## Na3BrI2 (I4/mmm), (110) surface, 12.6 Å film
PBEsol results
surface energy per unit area: 0.11 J/m²

## PtHg (P4/mmm), (110) surface, 16.8 Å film
SG4 results
remark: doubtful: it includes the strain energy of another functional's geometry
surface energy per unit area: 1.17 J/m²

## MgBeSe2 (P3m1, no. 156), (11-20) face, 7.8 Å thick
SevenNet-l3i5 (machine-learned potential) results
surface energy per unit area: 0.27 J/m²

## CaScSe2 (R-3m, no. 166), (11-20) face, 7.9 Å thick
r²SCAN results
surface energy per unit area: 0.92 J/m²

## NbV2C (Cmcm, no. 63), (010) face, 8.8 Å thick
r²SCAN results
surface energy per unit area: 3.04 J/m²

## Zr2N2O (C2/m, no. 12), (110) face, 11.7 Å thick
vdW-DF2 results
remark: doubtful: it includes the strain energy of another functional's geometry
surface energy per unit area: 1.77 J/m²

## MgLaPd (P-62m, no. 189), (10-10) face, 6.6 Å thick
HISS results
remark: doubtful: it includes the strain energy of another functional's geometry
surface energy per unit area: 1.03 J/m²

## Rh8Cu (I4/mmm, no. 139), (100) face, 8.0 Å thick
BLYP results
remark: doubtful: it includes the strain energy of another functional's geometry
surface energy per unit area: 1.76 J/m²